At the DFT (PBEsol) level, Cs2KHS2O8 (space group C2/m, monoclinic) shows an electron band mass of 0.48 m₀.
At the DFT (r2SCAN) level, ordered TiSi0.5Ge0.5 (space group Pmmm, orthorhombic) shows a unit cell dimension a of 3.649 Å, a lattice parameter b of 3.766 Å, a c lattice constant of 4.448 Å, a calculated density of 5.336 g/cm3, an average nearest-neighbor distance ⟨d_NN⟩ of 2.622 Å and a min. Si–1NN distance of 2.622 Å.
According to DFT-LDA, Ag2ZnF4 (space group I4/mmm) has an electron band mass of 0.37 m₀.
At the DFT (r2SCAN) level, Nb2WReS8 (space group Pmm2, orthorhombic) (remark: doubtful: it includes the strain energy of another functional's geometry) shows a ΔE_f of -0.94 eV atom⁻¹.
At the BEEF-vdW level, MnCu2Zn (space group P4/mmm, tetragonal) (-1.5% biaxial strain in the (001) plane, other dimensions held) shows a calculated band gap of 0.00 eV.
According to r2SCAN0, ordered Zr0.25Ti0.75S2 (space group R-3m, rhombohedral) has a calculated direct gap E_g,dir of 1.632 eV.
According to DFT (r2SCAN), Re4Fe7RhSi4 (space group P-43m) (remark: without LO-TO splitting) has a maximum zone-center phonon frequency (no LO-TO splitting) of 337 cm⁻¹.
According to hybrid DFT (HSE06), scheelite strontium tungsten oxide (-1.5% uniaxial strain along [110]) has a calculated direct gap E_g,dir of 6.066 eV, an elastic strain energy of 1.206 meV per atom and a σ_uniaxial (tensile > 0) of -1.586 GPa.